First-principles data

monoclinic Ba3KSbTe2 (space group Cc) was studied in HSE, where its theoretical direct band gap equals 2.24 eV and its theoretical band gap in the presence of spin-orbit coupling equals 2.02 eV.
Nb4MoO13 (space group P1) was studied in r²SCAN, where its theoretical direct band gap equals 2.55 eV.
Within HSE, triclinic Zr2Hf3Mg2O12 (space group P-1) is found to have a theoretical direct band gap of 5.99 eV.
trigonal ZnGeTeO6 (space group P312) was studied in HSE, where its theoretical direct band gap equals 4.12 eV.